Calculated properties

Calculations on Cr2Ca3O7 (space group Cmc2_1) with PBE+U yield an average volume per atom of 11.7 A^3/atom.
Calculations on Ga2In3N4As (space group Imm2) with GFN1-xTB (tight binding) (remark: without LO-TO splitting) yield a highest-frequency Γ mode without LO–TO splitting of 448 1/cm.